formula & symmetry & case & theory & remark & electron effective mass m* [mₑ] \\
\hline
Al1 As2 B4 N3 & Cm & - & GFN1-xTB (tight binding) & doubtful: it relaxed to a cell whose proportions differ from the given one's by over 8% & 0.97 \\
Ag1 In1 O6 Ti2 & I-42m & - & revTPSS & - & 0.37 \\
SnGe3SSe3 & Pm & - & rev-vdW-DF2 & - & 0.37 \\
Cd4HfSnO8 & P2/m & at 7.5 GPa & PBEsol & - & 0.19 \\
Cd1 Cl1 Hg1 P1 & Pmm2 & (010) plane strained biaxially by +1.2% & PBE+D3(BJ) & - & 0.17 \\
ordered Hf0.5Zr0.25Ti0.25O2 & P-4m2 & - & WC & - & 1.29 \\
MgCdZn8Se10 & P3m1 & -1.5% biaxial strain in the (10-10) plane & PBEsol & - & 0.10 \\
C2 Hf1 Si1 & P63mc & - & PBE & - & 0.49 \\